DFT results

1. amorphous SiO₂ with 4.1 OH·nm⁻² following the surface reaction O-H* + Ru(cymene)(chd) → O-Ru(cymene)(chd·H)*, reaction Ru(cymene)(chd·H)* + H2 → RuH(cymene)* + chd·H2, A = 1.45 nm², P = 10 Pa: transition-state theory on optB88-vdW//r²SCAN+rVV10 (remark: not checked against measurements; a higher saddle may lie on the way; a lower path may exist; a structure isn't fully relaxed; one patch of a glass that a learned potential made; the precursor's own reaction is doubtful; the slab has a lower form; with estimated vibrations) lg(r_net / s⁻¹) per site, competing pathways excluded, T = 150 °C -12.6, lg(r_net / s⁻¹) per site, competing pathways excluded, T = 250 °C -9.7, lg(r_net / s⁻¹) per site, competing pathways excluded, T = 350 °C -7.7, lg(r_net / s⁻¹) per site, competing pathways excluded, T = 450 °C -6.2
2. hydroxylated monoclinic HfO₂(1̄11) slab with a terminal OH density of 2.3 nm⁻² and a bridging OH density of 2.3 nm⁻², reaction O-[C3H9Si]* + Ru(EtCp)2 → O-Ru(EtCp)* + [C3H9Si]EtCp (Ru(EtCp)2 = bis(ethylcyclopentadienyl)ruthenium) at a full inhibitor layer of (dimethylamino)trimethylsilane (bound by SiMe3(NMe2) + H* → SiC3H9* + C2H7N; 3.1 per nm²), A = 1.31 nm², P = 10 Pa: transition-state theory on HSE06-D3(BJ)//r²SCAN+rVV10 (remark: not checked against measurements; crowded by its periodic images; from a constrained structure, not a true saddle; the final products' energy is unknown; with estimated vibrations) lg(r_net / s⁻¹) per site, competing pathways excluded, T = 150 °C -66.8, lg(r_net / s⁻¹) per site, competing pathways excluded, T = 250 °C -54.3, lg(r_net / s⁻¹) per site, competing pathways excluded, T = 350 °C -45.7
3. bare W(110), reaction WF6 → WF5* + F* at a full inhibitor layer of bis(dimethylamino)dimethylsilane (bound by SiMe2(NMe2)2 → SiC4H12N* + C2H6N*; 1.3 per nm²), less one molecule per cell,, 1.48 nm² cell, gas at 10 Pa: transition-state theory on rev-vdW-DF2//r²SCAN+rVV10 (remark: not checked against measurements; other bonds change too; with estimated vibrations) lg(r_net / s⁻¹) per site, competing pathways excluded, T = 250 °C 4.1, lg(r_net / s⁻¹) per site, competing pathways excluded, T = 400 °C 4.1, lg(r_net / s⁻¹) per site, competing pathways excluded, T = 550 °C 4.0
4. clean TiN(100) surface, reaction [C2H5O]* + Ru(chd)(CO)3 → [C2H5O]Ru(chd)(CO)2* + CO (Ru(chd)(CO)3 = tricarbonyl(1,3-cyclohexadiene)ruthenium) at a full inhibitor layer of ethanol (bound by EtOH → C2H5O* + ½ H2; 6.7 per nm²), less one molecule per cell,, A = 1.78 nm², P = 10 Pa: transition-state theory on r²SCAN+rVV10 (remark: not checked against measurements; from a constrained structure, not a true saddle; the final products' energy is unknown; with estimated vibrations) lg(r_net / s⁻¹) per site, competing pathways excluded, T = 150 °C -37.8, lg(r_net / s⁻¹) per site, competing pathways excluded, T = 250 °C -31.1, lg(r_net / s⁻¹) per site, competing pathways excluded, T = 350 °C -26.6
5. bare copper(111), reaction Ru(PhEt)(Et-chd) → RuC8H12* + C8H10* (Ru(PhEt)(Et-chd) = (1-ethyl-1,4-cyclohexadiene)(ethylbenzene)ruthenium), A = 1.48 nm², P = 10 Pa: transition-state theory on optB88-vdW//r²SCAN+rVV10 (remark: r2SCAN+rVV10 missed its lab check on sticking probabilities; a by-product's leaving isn't counted; a structure isn't fully relaxed; an approximate top, which may be no true saddle; the product can fall back, so it assumes a further step that takes 1 s; with estimated vibrations) lg(r_net / s⁻¹) per site, competing pathways excluded, T = 150 °C 2.6, lg(r_net / s⁻¹) per site, competing pathways excluded, T = 250 °C 1.6, lg(r_net / s⁻¹) per site, competing pathways excluded, T = 350 °C -0.4, lg(r_net / s⁻¹) per site, competing pathways excluded, T = 450 °C -2.0
6. bare Ru(0001), reaction HfCp(NMe2)3 → C11H22HfN3* + H* (by C-H scission; HfCp(NMe2)3 = (cyclopentadienyl)tris(dimethylamido)hafnium) at a full inhibitor layer of 1-octanethiol (bound by OctSH → C8H17S* + ½ H2; 5.7 per nm²), 1.57 nm² cell, gas at 10 Pa: transition-state theory on rev-vdW-DF2//r²SCAN+rVV10 (remark: not checked against measurements; from a constrained structure, not a true saddle; the final products' energy is unknown; the inhibitors move aside, over an unknown barrier; with estimated vibrations) lg(r_net / s⁻¹) per site, competing pathways excluded, T = 150 °C -98.9, lg(r_net / s⁻¹) per site, competing pathways excluded, T = 250 °C -81.4, lg(r_net / s⁻¹) per site, competing pathways excluded, T = 350 °C -69.4
7. hydroxylated hexagonal La2O3(0001), with 10.0 OH per nm², reaction Ru(tmm)(CO)3 → RuC7H6O3* (in which the surface's O-H bond parts; Ru(tmm)(CO)3 = tricarbonyl(trimethylenemethane)ruthenium), 1.20 nm² cell, gas at 10 Pa: transition-state theory on rev-vdW-DF2//r²SCAN+rVV10 (remark: this method missed its lab check on sticking probabilities; includes a rearrangement of the surface; the product can fall back, so it assumes a further step that takes 1 s; the slab has a lower form; the surface has many forms, and lower ones may exist) lg(r_net / s⁻¹) per site, competing pathways excluded, T = 150 °C -3.5, lg(r_net / s⁻¹) per site, competing pathways excluded, T = 250 °C -5.7, lg(r_net / s⁻¹) per site, competing pathways excluded, T = 350 °C -7.2, lg(r_net / s⁻¹) per site, competing pathways excluded, T = 450 °C -8.3
8. amorphous Al2O3 with 7.2 OH per nm², reaction O-H* + MoO2Cl2 → O-MoO2Cl* + HCl at a full inhibitor layer of pinacolborane (bound by HBpin + H* → BC6H12O2* + H2; 2.7 per nm²), less one molecule per cell,, 1.11 nm² cell, gas at 10 Pa: transition-state theory on r²SCAN+rVV10 (remark: not checked against measurements; one patch of a glass that a learned potential made; other bonds change too; the slab has a lower form; with estimated vibrations) lg(r_net / s⁻¹) per site, competing pathways excluded, T = 250 °C 3.9, lg(r_net / s⁻¹) per site, competing pathways excluded, T = 400 °C 3.1, lg(r_net / s⁻¹) per site, competing pathways excluded, T = 550 °C 2.4
9. amorphous WO₃ with 4.1 OH/nm² (model of the native oxide on W), reaction O-H* + Mo(cht)(CO)3 → O-Mo(CO)3(cht·H)* (Mo(cht)(CO)3 = tricarbonyl(cycloheptatriene)molybdenum), A = 1.46 nm², P = 10 Pa: transition-state theory on HSE06-D3(BJ)//r²SCAN+rVV10 (remark: r2SCAN+rVV10 missed its lab check on sticking probabilities; a lower path may exist; one patch of a glass that a learned potential made; the product can fall back, so it assumes a further step that takes 1 s) lg(r_net / s⁻¹) per site, competing pathways excluded, T = 150 °C -1.0, lg(r_net / s⁻¹) per site, competing pathways excluded, T = 250 °C -3.7, lg(r_net / s⁻¹) per site, competing pathways excluded, T = 350 °C -5.6, lg(r_net / s⁻¹) per site, competing pathways excluded, T = 450 °C -6.9
10. AlN(0001), with NH2 on three in four of the top Al atoms and NH3 on the rest, carrying the product of Ru(chd)(CO)3 → Ru(chd)(CO)2* + CO, reaction Ru(chd)(CO)2* + H2 → RuH(CO)2(chd·H)*, A = 1.00 nm², P = 10 Pa: transition-state theory on rev-vdW-DF2//r²SCAN+rVV10 (remark: not checked against measurements; the polar slab has an unscreened field; the product can fall back, so it assumes a further step that takes 1 s; the surface rearranged as it relaxed) lg(r_net / s⁻¹) per site, competing pathways excluded, T = 150 °C -4.4, lg(r_net / s⁻¹) per site, competing pathways excluded, T = 250 °C -5.6, lg(r_net / s⁻¹) per site, competing pathways excluded, T = 350 °C -6.5, lg(r_net / s⁻¹) per site, competing pathways excluded, T = 450 °C -7.1
11. bare TiSi₂ (C54) (001), reaction C4H10O3P* + H2O → BuPO3H2 + OH* at a full inhibitor layer of butylphosphonic acid (bound by BuPO3H2 → PC4H10O3* + H*; 3.8 per nm²), A = 1.57 nm², P = 10 Pa: transition-state theory on rev-vdW-DF2//r²SCAN+rVV10 (remark: r2SCAN+rVV10 missed its lab check on layers' densities and losses; includes a rearrangement of the surface; the loss may only thin the layer; the saddle may be that of another motion; the slab has a lower form) lg(r_net / s⁻¹) per site, competing pathways excluded, T = 150 °C -23.5, lg(r_net / s⁻¹) per site, competing pathways excluded, T = 250 °C -17.3, lg(r_net / s⁻¹) per site, competing pathways excluded, T = 350 °C -13.1, lg(r_net / s⁻¹) per site, competing pathways excluded, T = 450 °C -10.1
12. amorphous MoO3 with 4.1 OH per nm² (a model of molybdenum's native oxide), reaction O-[C4H12NSi]* + HfCl4 → O-HfCl3* + [C4H12NSi]Cl at a full inhibitor layer of bis(dimethylamino)dimethylsilane (bound by SiMe2(NMe2)2 + H* → SiC4H12N* + C2H7N; 2.0 per nm²), 1.46 nm² cell, gas at 10 Pa: transition-state theory on HSE06-D3(BJ)//r²SCAN+rVV10 (remark: not checked against measurements; an unconfirmed saddle; one patch of a glass that a learned potential made; with estimated vibrations) lg(r_net / s⁻¹) per site, competing pathways excluded, T = 150 °C -3.5, lg(r_net / s⁻¹) per site, competing pathways excluded, T = 250 °C -3.0, lg(r_net / s⁻¹) per site, competing pathways excluded, T = 350 °C -2.6
13. Co native oxide surface model: wurtzite CoO(0001), 5.7 OH/nm², all bridging, reaction Ru(tmm)(CO)3 → C7H5O3Ru* + H* (by C-H scission, and then H2O leaves to the gas; Ru(tmm)(CO)3 = tricarbonyl(trimethylenemethane)ruthenium) at a full inhibitor layer of ethanol (bound by EtOH + OH* → C2H5O* + H2O; 5.7 per nm²), less one molecule per cell,, A = 1.40 nm², P = 10 Pa: transition-state theory on rev-vdW-DF2//r²SCAN+rVV10 (remark: not checked against measurements; from a constrained structure, not a true saddle; other bonds change too; the inhibitors move aside, over an unknown barrier; this method nearly closes the oxide's gap; with estimated vibrations) lg(r_net / s⁻¹) per site, competing pathways excluded, T = 150 °C -23.6, lg(r_net / s⁻¹) per site, competing pathways excluded, T = 250 °C -18.7, lg(r_net / s⁻¹) per site, competing pathways excluded, T = 350 °C -15.5
14. Si₀.₅Ge₀.₅(100) with OH on the Si end and H on the Ge end of each dimer, placed on alternate sides of the row, reaction O-[C3H9Si]* + HfCl4 → O-HfCl3* + [C3H9Si]Cl at a full inhibitor layer of (dimethylamino)trimethylsilane (bound by SiMe3(NMe2) + H* → SiC3H9* + C2H7N; 3.3 per nm²), A = 1.22 nm², P = 10 Pa: transition-state theory on HSE06-D3(BJ)//r²SCAN+rVV10 (remark: not checked against measurements; a higher saddle may lie on the way; one random arrangement of the alloy; with estimated vibrations) lg(r_net / s⁻¹) per site, competing pathways excluded, T = 150 °C -26.4, lg(r_net / s⁻¹) per site, competing pathways excluded, T = 250 °C -21.5, lg(r_net / s⁻¹) per site, competing pathways excluded, T = 350 °C -18.1
15. Si(110), with one H on each top Si atom, reaction RuCp2 → Ru(C5H5)* + C5H5* (opening one of the surface's Si-Si bonds; RuCp2 = bis(cyclopentadienyl)ruthenium), 1.25 nm² cell, gas at 10 Pa: transition-state theory on ωB97M-V//r²SCAN+rVV10 (remark: r2SCAN+rVV10 missed its lab check on sticking probabilities; from a constrained structure, not a true saddle; the product isn't quite the equation's; with estimated vibrations) lg(r_net / s⁻¹) per site, competing pathways excluded, T = 150 °C -37.6, lg(r_net / s⁻¹) per site, competing pathways excluded, T = 250 °C -30.2, lg(r_net / s⁻¹) per site, competing pathways excluded, T = 350 °C -25.1, lg(r_net / s⁻¹) per site, competing pathways excluded, T = 450 °C -21.5
16. bare platinum(111), reaction C5H7O2* + H2 → Hacac + H* at a full inhibitor layer of acetylacetone (enol) (bound by Hacac → C5H7O2* + ½ H2; 2.4 per nm²), A = 1.67 nm², P = 10 Pa: transition-state theory on optB88-vdW//r²SCAN+rVV10 (remark: r2SCAN+rVV10 missed its lab check on layers' densities and losses; the loss may only thin the layer; the saddle may be that of another motion) lg(r_net / s⁻¹) per site, competing pathways excluded, T = 150 °C -2.5, lg(r_net / s⁻¹) per site, competing pathways excluded, T = 250 °C -1.4, lg(r_net / s⁻¹) per site, competing pathways excluded, T = 350 °C -0.6, lg(r_net / s⁻¹) per site, competing pathways excluded, T = 450 °C 0.0
17. bare molybdenum(110), reaction C2H5O* → C2H4O + H* at a full inhibitor layer of ethanol (bound by EtOH → C2H5O* + ½ H2; 5.9 per nm²), surface cell area 1.54 nm²: transition-state theory on r²SCAN+rVV10 (remark: this method missed its lab check on layers' densities and losses; the initial surface has a lower form; the loss may only thin the layer; with estimated vibrations) lg(r_net / s⁻¹) per site, competing pathways excluded, T = 150 °C -4.6, lg(r_net / s⁻¹) per site, competing pathways excluded, T = 250 °C -0.4, lg(r_net / s⁻¹) per site, competing pathways excluded, T = 350 °C 2.3, lg(r_net / s⁻¹) per site, competing pathways excluded, T = 450 °C 4.3